Simulation summary

(110)-oriented TiO2/HfO2 superlattice in the rutile structure, 1 and 1 cation planes in turn, stress-free, space group Pm
functional: r²SCAN+rVV10
remark: not checked against measurements
O contribution to the valence band maximum: 0.99
Ti character of the CBM: 0.87
Hf character of the CBM: 0.07
O character of the CBM: 0.06

perovskite SrTiO3 with 1 Al for Ti and 1 interstitial H in 8 formula units, lowest arrangement found, stress-free, space group P1
functional: r²SCAN+rVV10
remark: not checked against measurements
O contribution to the valence band maximum: 0.97
Ti character of the CBM: 0.95

TiO2 (anatase), (001) film at -2% biaxial strain, space group I41/amd
functional: r²SCAN+rVV10
remark: not checked against measurements
O contribution to the valence band maximum: 0.98
Ti character of the CBM: 0.98

(110)-oriented TiO2/ZrO2 superlattice in the rutile structure, 2 and 1 cation planes in turn, stress-free, space group P-1
functional: r²SCAN+rVV10
remark: not checked against measurements; the rutile cell can't hold a distortion that may lower it
O contribution to the valence band maximum: 0.99
Ti character of the CBM: 0.92
O character of the CBM: 0.05

anatase-type TiO2 with Ti-site co-doping by 3 Ga and 3 Ta per 8 formula units, one quasi-random cell, stress-free, space group P1
functional: r²SCAN+rVV10
remark: not checked against measurements
O contribution to the valence band maximum: 0.93
Ta contribution to the valence band maximum: 0.05
Ti character of the CBM: 0.68
Ta character of the CBM: 0.29

Sr-substituted rocksalt MgO (1 Sr_Mg per 16-f.u. cell), stress-free, space group Im-3m
functional: r²SCAN+rVV10
remark: not checked against measurements
O contribution to the valence band maximum: 0.96
Mg character of the CBM: 0.48
O character of the CBM: 0.48

TiO2 in the anatase structure with Ti-site substitution of 4 Sn per 8 f.u., one quasi-random cell, stress-free, space group P2221
functional: r²SCAN+rVV10
remark: not checked against measurements
O contribution to the valence band maximum: 0.96
Ti character of the CBM: 0.98

perovskite-type SrTiO3, (001) film at +3% biaxial strain, space group Ima2
functional: r²SCAN+rVV10
remark: not checked against measurements
O contribution to the valence band maximum: 0.97
Ti character of the CBM: 0.91
O character of the CBM: 0.06

TiO2 in the rutile structure, (001) film strained 50% of the way to the lattice of RuO2, space group P42/mnm
functional: r²SCAN+rVV10
remark: not checked against measurements
O contribution to the valence band maximum: 0.98
Ti character of the CBM: 0.97

Pb-doped rutile TiO2 with 2 Pb replacing Ti and 2 O vacancies per 8 formula units, lowest arrangement found, stress-free, space group Cm
functional: r²SCAN+rVV10
remark: not checked against measurements; the rutile cell is probably only metastable; the rutile cell is partly reconstructed
O contribution to the valence band maximum: 0.74
Pb contribution to the valence band maximum: 0.20
Ti contribution to the valence band maximum: 0.05
Ti character of the CBM: 0.82
O character of the CBM: 0.09
Pb character of the CBM: 0.09

Be-substituted rocksalt MgO (2 Be_Mg per 16-f.u. cell), one quasi-random cell, (001) film clamped to the lattice of VN, space group P1
functional: r²SCAN+rVV10
remark: not checked against measurements
O contribution to the valence band maximum: 0.97
O character of the CBM: 0.50
Mg character of the CBM: 0.38
Be character of the CBM: 0.12

Hf-substituted rutile TiO2 (2 Hf_Ti per 8-f.u. cell), one quasi-random cell, stress-free, space group P1
functional: r²SCAN+rVV10
remark: not checked against measurements
O contribution to the valence band maximum: 0.98
Ti character of the CBM: 0.92
O character of the CBM: 0.06

rutile TiO2 supercell (8 formula units) containing 1 interstitial H plus 1 Al substituting for Ti, lowest arrangement found, (110) film clamped to the lattice of SnO2, space group P1
functional: r²SCAN+rVV10
remark: not checked against measurements
O contribution to the valence band maximum: 0.98
Ti character of the CBM: 0.95
O character of the CBM: 0.05

(001)-oriented TiO2/SiO2 superlattice in the rutile structure, 5 and 1 cation planes in turn, stress-free, space group C2/m
functional: r²SCAN+rVV10
remark: not checked against measurements
O contribution to the valence band maximum: 0.97
Ti character of the CBM: 0.91
O character of the CBM: 0.08

NaCl-type MgO–BeO superlattice with (110) orientation, 2 and 2 cation planes in turn, stress-free, space group P1
functional: r²SCAN+rVV10
remark: not checked against measurements; the rock-salt cell is probably only metastable
O contribution to the valence band maximum: 0.97
O character of the CBM: 0.54
Be character of the CBM: 0.23
Mg character of the CBM: 0.23

rutile TiO2 with 2 Y for Ti and 1 O vacancy in 8 formula units, lowest arrangement found, (110) film clamped to the lattice of RuO2, space group Cm
functional: r²SCAN+rVV10
remark: not checked against measurements; the rutile cell is partly reconstructed; for one orientation of the dopants
O contribution to the valence band maximum: 0.96
Ti character of the CBM: 0.93
O character of the CBM: 0.07

rutile TiO2 supercell (16 formula units) containing 2 interstitial H plus 1 Mg substituting for Ti, lowest arrangement found, stress-free, space group P-1
functional: r²SCAN+rVV10
remark: not checked against measurements; the rutile cell can't hold a distortion that may lower it
O contribution to the valence band maximum: 0.97
Ti character of the CBM: 0.95
O character of the CBM: 0.05

Ti-site co-substituted SrTiO3 perovskite (1 Al + 1 Nb, 8-f.u. cell), lowest arrangement found, stress-free, space group Pm
functional: r²SCAN+rVV10
remark: not checked against measurements
O contribution to the valence band maximum: 0.97
Ti character of the CBM: 0.78
Nb character of the CBM: 0.15
O character of the CBM: 0.05

Ca-substituted rocksalt MgO (2 Ca_Mg per 16-f.u. cell), one quasi-random cell, stress-free, space group Fmmm
functional: r²SCAN+rVV10
remark: not checked against measurements
O contribution to the valence band maximum: 0.98
O character of the CBM: 0.45
Mg character of the CBM: 0.44
Ca character of the CBM: 0.11

(110)-oriented TiO2/GeO2 superlattice in the rutile structure, 2 and 2 cation planes in turn, stress-free, space group Pmma
functional: r²SCAN+rVV10
remark: not checked against measurements
O contribution to the valence band maximum: 0.99
Ti character of the CBM: 0.81
Ge character of the CBM: 0.11
O character of the CBM: 0.09

perovskite cell of 8 SrTiO3 units with 4 of its strontium atoms replaced by calcium, one quasi-random cell, (111) film at 0% biaxial strain, space group P1
functional: r²SCAN+rVV10
remark: not checked against measurements
O contribution to the valence band maximum: 0.98
Ti character of the CBM: 0.94

rutile TiO2 with 2 Al for Ti and 1 O vacancy in 16 formula units, lowest arrangement found, (101) film strained 50% of the way to the lattice of RuO2, space group P1
functional: r²SCAN+rVV10
remark: not checked against measurements; the rutile cell can't hold a distortion that may lower it; for one orientation of the dopants
O contribution to the valence band maximum: 0.98
Ti character of the CBM: 0.95
O character of the CBM: 0.05

rutile TiO2 with 2 Ti replaced by Y and 1 oxygen vacancy in a supercell of 8 formula units, lowest arrangement found, (101) film clamped to the lattice of IrO2, space group P1
functional: r²SCAN+rVV10
remark: not checked against measurements; the rutile cell is partly reconstructed
O contribution to the valence band maximum: 0.93
Ti character of the CBM: 0.89
O character of the CBM: 0.08

perovskite LaAlO3, (110) film at 0% biaxial strain, space group R-3c
functional: r²SCAN+rVV10
remark: not checked against measurements; its symmetry isn't settled
O contribution to the valence band maximum: 0.96
La character of the CBM: 0.88
O character of the CBM: 0.12

CaTiO3 perovskite containing 1 titanium vacancy and 2 oxygen vacancies per 8 formula units, lowest arrangement found, stress-free, space group P1
functional: r²SCAN+rVV10
remark: not checked against measurements
O contribution to the valence band maximum: 0.91
Ti contribution to the valence band maximum: 0.07
Ti character of the CBM: 0.93
O character of the CBM: 0.05

perovskite cell of 4 SrTiO3 units with 1 of its titanium atoms replaced by silicon, stress-free, space group P4/m
functional: r²SCAN+rVV10
remark: not checked against measurements
O contribution to the valence band maximum: 0.98
Ti character of the CBM: 0.96

Sn-substituted rutile TiO2 (1 Sn_Ti per 8-f.u. cell), (101) film clamped to the lattice of MoO2, space group P1
functional: r²SCAN+rVV10
remark: not checked against measurements; for one orientation of the dopants
O contribution to the valence band maximum: 0.97
Ti character of the CBM: 0.94
O character of the CBM: 0.05

perovskite-type CaHfO3, (001) film at +1% biaxial strain, space group P21/m
functional: r²SCAN+rVV10
remark: not checked against measurements
O contribution to the valence band maximum: 0.95
Hf contribution to the valence band maximum: 0.05
Hf character of the CBM: 0.84
Ca character of the CBM: 0.09
O character of the CBM: 0.08

(100)-oriented TiO2/HfO2 superlattice in the rutile structure, 2 and 1 cation planes in turn, stress-free, space group Pnn2
functional: r²SCAN+rVV10
remark: not checked against measurements; the rutile cell can't hold a distortion that may lower it
O contribution to the valence band maximum: 0.99
Ti character of the CBM: 0.91
Hf character of the CBM: 0.05
O character of the CBM: 0.05

Ruddlesden-Popper-type Sr2TiO4 with zirconium substituting for 2 of the titanium atoms in 4 formula units, lowest arrangement found, stress-free, space group P21/c
functional: r²SCAN+rVV10
remark: not checked against measurements
O contribution to the valence band maximum: 0.96
Ti character of the CBM: 0.72
Zr character of the CBM: 0.20
Sr character of the CBM: 0.05

rutile TiO2 with 2 Ti replaced by Al and 1 oxygen vacancy in a supercell of 8 formula units, lowest arrangement found, (100) film at -1% biaxial strain, space group P1
functional: r²SCAN+rVV10
remark: not checked against measurements
O contribution to the valence band maximum: 0.97
Ti character of the CBM: 0.88
O character of the CBM: 0.09

perovskite-type BaTiO3, (001) film at -3% biaxial strain, space group P4mm
functional: r²SCAN+rVV10
remark: not checked against measurements
O contribution to the valence band maximum: 0.99
Ti character of the CBM: 0.97